Simulation summary

When the (-111) surface of C4H14Br4N2Pb (space group P-1) (ending in Br over HBr) is calculated with r2SCAN+rVV10, the change in distance of the outermost Br atoms from the slab midplane on relaxation is -0.38 angstrom. We ran r²SCAN on CoIn₂(1 1 1̄) surface (space group #2) (outermost layer In, subsurface Co) and found that its surface energy γ is 0.76 J m-2. When Mg₂Sn₂AsP₃(0 0 1) surface (space group #5) (outermost layer half a plane of As, subsurface Mg, from the bulk band edges) is calculated with r2SCAN+rVV10, the E_vac − E_CBM is 3.29 eV. We ran r2SCAN with HSE06 band edges on a W atom occupying a Sb lattice site (WSb) in monoclinic Ba₂BiSbO₆ (remark: further charges may be stable) and found that its no. of unpaired e⁻ (charge +1) is 0.00 and its no. of unpaired e⁻ (charge 0) is 1.